DFT results

Q: What does harmonic transition-state theory on rev-vdW-DF2 give for the reaction CH3NC(CH3)NC* → CH2NC(CH3)NC* + H* on Ru(0001) (remark: this method missed its lab check on barriers)?
A: The log10 k_fwd (s⁻¹) at 200 °C is 10.1, the log10 k_fwd (s⁻¹) at 300 °C is 10.6, the log10 k_fwd (s⁻¹) at 400 °C is 10.9 and the log10 of the reverse rate coefficient in s⁻¹ per surface site at 300 °C, for unit coverages of the reacting species is 6.5.

Q: What does harmonic transition-state theory on RPBE//rev-vdW-DF2 give for the reaction AlCl2* → AlCl* + Cl* on Mo(111)?
A: The log10 k_fwd (s⁻¹) at 200 °C is 11.4, the log10 k_fwd (s⁻¹) at 300 °C is 11.6, the log10 k_fwd (s⁻¹) at 400 °C is 11.8 and the log10 of the reverse rate coefficient in s⁻¹ per surface site at 300 °C, for unit coverages of the reacting species is 9.4.

Task: estimate the harmonic transition-state theory on RPBE//rev-vdW-DF2 result for the reaction Rh(cod)(Cp)* + O* → Rh(cyclo[CH2CH2CHCHCH2CHCHCH])(Cp)* + OH* on Rh(111) precovered with 7.6 O per nm² (1.57 nm² cell, cod: 1,5-cyclooctadiene) (remark: the layer rearranges into a higher form than its reference, and a lower one may exist; the search may have missed a lower arrangement of the layer; may be too fast, as any rise to the separated fragments isn't counted).
Answer: log₁₀(k1/s⁻¹), forward step, per site with θ = 1 for each adsorbed reactant, T = 200 °C 8.4, log₁₀(k1/s⁻¹), forward step, per site with θ = 1 for each adsorbed reactant, T = 300 °C 9.3 and log₁₀(k1/s⁻¹), forward step, per site with θ = 1 for each adsorbed reactant, T = 400 °C 10.0

Q: What does harmonic transition-state theory on optB88-vdW//rev-vdW-DF2 give for N loss from adsorbed MoNF₃ to give MoF₃* and N* on β-Mo₂N(001) with Mo/N termination (remark: the same calculation in rev-vdW-DF2 missed its lab check on barriers)?
A: The log10 k_fwd (s⁻¹) at 200 °C is -6.8, the log10 k_fwd (s⁻¹) at 300 °C is -3.2, the log10 k_fwd (s⁻¹) at 400 °C is -0.6 and the log10 of the reverse rate coefficient in s⁻¹ per surface site at 300 °C, for unit coverages of the reacting species is 0.8.

Q: What does harmonic transition-state theory on r2SCAN+rVV10//rev-vdW-DF2 give for the loss of one H atom from adsorbed NHN to the Ir(211) surface, leaving N₂* and H* (remark: the same calculation in rev-vdW-DF2 missed its lab check on barriers)?
A: The log10 k_fwd (s⁻¹) at 200 °C is 6.8, the log10 k_fwd (s⁻¹) at 300 °C is 8.0, the log10 k_fwd (s⁻¹) at 400 °C is 8.8 and the log10 of the reverse rate coefficient in s⁻¹ per surface site at 300 °C, for unit coverages of the reacting species is -3.7.

Task: estimate the harmonic transition-state theory on rev-vdW-DF2 result for the reaction Al(CH3CH(CH2)CH3)3* + Co(tmeda)Cl2* → Al(CH3CH(CH2)CH3)3Cl* + Co(tmeda)Cl* on Al/Co-terminated CoAl(110) (tmeda: tetramethylethylenediamine) (remark: this method missed its lab check on barriers; only an estimate, as no saddle converged).
Answer: log₁₀(k1/s⁻¹), forward step, per site with θ = 1 for each adsorbed reactant, T = 200 °C 8.9, log₁₀(k1/s⁻¹), forward step, per site with θ = 1 for each adsorbed reactant, T = 300 °C 8.9, log₁₀(k1/s⁻¹), forward step, per site with θ = 1 for each adsorbed reactant, T = 400 °C 8.9 and log10 of the reverse rate coefficient in s⁻¹ per surface site at 300 °C, for unit coverages of the reacting species 5.6

Task: estimate the harmonic transition-state theory on RPBE//rev-vdW-DF2 result for the surface reaction CH₃NH* → CH₂NH* + H* on the Al-terminated γ-TiAl(110) surface.
Answer: log10 k_fwd (s⁻¹) at 200 °C -3.8, log10 k_fwd (s⁻¹) at 300 °C -0.9, log10 k_fwd (s⁻¹) at 400 °C 1.1 and log10 of the reverse rate coefficient in s⁻¹ per surface site at 300 °C, for unit coverages of the reacting species 4.9

Q: What does harmonic transition-state theory on r2SCAN+rVV10//rev-vdW-DF2 give for SiFI₂* dissociation to SiI₂* and F* on C54-phase TiSi₂(131) with mixed Si/Ti termination (indexed with a < b < c) (remark: the same calculation in rev-vdW-DF2 missed its lab check on barriers; the barrier may be far too high, as the path may not begin at the reactant's lowest pose; further bonds break past the saddle)?
A: The log10 k_fwd (s⁻¹) at 200 °C is 6.6, the log10 k_fwd (s⁻¹) at 300 °C is 7.6, the log10 k_fwd (s⁻¹) at 400 °C is 8.4 and the log10 of the reverse rate coefficient in s⁻¹ per surface site at 300 °C, for unit coverages of the reacting species is 7.1.